DFT results

Formula; Space group; System; Functional; Remark; E_surf [J/m^2]
BaCu4As2; R-3m; (10-17) surface; DFT-PBEsol; -; 0.85
ZrMoO4; P2/c, No. 13; (010) surface plane; r²SCAN+U+rVV10; -; 1.56
Fe4AlGe; C2/m, No. 12; (001) surface plane; DFT-r2SCAN; -; 1.62
Zn2GaO2N; Cmc21, No. 36; (100) surface plane; DFT-r2SCAN; -; 0.95
Ni2CrSe4; Cm, No. 8; (103) surface plane; DFT-r2SCAN; -; 0.48
Cd2Sn2SbP3; C2, No. 5; (31-1) surface plane; r²SCAN+rVV10; may be polar; 0.74
YS2; P21/c, No. 14; (112) surface plane; DFT-r2SCAN; -; 0.61
Hf6N5; C2/m, No. 12; (10-1) surface plane; DFT-r2SCAN; -; 1.67
W15RhB16; C2; (331) surface; DFT-r2SCAN; -; 2.51
CuSn2As3; Cc, No. 9; (110) surface plane; DFT-r2SCAN; -; 0.65
Y3InN2; P63/mmc, No. 194; (0001) surface plane; DFT-r2SCAN; -; 1.48
Ag2In2GeSe6; Cc; (110) surface; DFT-r2SCAN; -; 0.24
Ti3GeN2; P63/mmc; (20-21) surface; DFT-PBEsol; -; 1.80
Gd3(BO3)2F3; C2/c, No. 15; (310) surface plane; DFT-r2SCAN; -; 0.78
UVC2; Pnma, No. 62; (110) surface plane; DFT-r2SCAN; -; 2.48
half-Heusler ScPtSb; -; (210) surface plane; DFT-r2SCAN; -; 1.46
CuAlSeS; I212121, No. 24; (101) surface plane; r²SCAN+rVV10; -; 0.66
Y2Ni15Cu2; R-3m, No. 166; (02-21) surface plane; DFT-r2SCAN; -; 2.16
wurtzite-stannite Ag2HgSnS4; -; (230) surface plane; r²SCAN+rVV10; -; 0.39
MgPt5; Cmmm, No. 65; (131) surface plane; DFT-r2SCAN; -; 1.68
Ta2Mo3; I4/mmm, No. 139; (110) surface plane; DFT-r2SCAN; -; 2.96
Ga7AlAs8; F-43m; (311) surface; DFT-r2SCAN; -; 0.91
ZrTa2B4; Immm, No. 71; (114) surface plane; DFT-r2SCAN; -; 3.34
Cd4ZnTe5; I-4, No. 82; (210) surface plane; r²SCAN+rVV10; -; 0.38